Rb₂BrI (P4/mmm, no. 123); HSE03; calculated maximum gap around the Fermi energy 4.868 eV; calculated gap between the highest occupied and lowest unoccupied levels 4.868 eV
PtHf₄S₈Se₂ (Cm, no. 8); DFT (PBE) (remark: doubtful: it includes the strain energy of another functional's geometry); formation energy -1.31 eV per atom
Sn₂Ni₂TiHf (Pmn2₁, no. 31); PET-OMat-S (machine-learned potential); B0 124 GPa
Zn₂SSe (P6₃mc, no. 186), (101̄0) face, thickness t = 16.8 Å; PBE0@PBE; calculated band-gap energy 3.38 eV
Hf₄S₇Se (P3m1, no. 156), P dopant on a S site (P_S) (site 2 of 3), substitution level 1/21; PBE+D3(BJ); ΔE_sub 2.72 eV
ZnSiPAs (R3m, no. 160), (112̄0) face, thickness t = 7.7 Å; DFT-LDA; surface energy 0.83 J/m²
AlBN₂, thin film exposing the (112̄0) face, thickness t ≈ 7 Å (ordered-cell indices), In substitution at the outermost Al sites; PBE0@PBE; ionisation energy 5.27 eV
TiO2 (P63/mmc); HSE03; calculated band-gap energy 4.67 eV; vs experiment: TiO2 (TiO2(B)): band gap = 3.0 eV (n-type)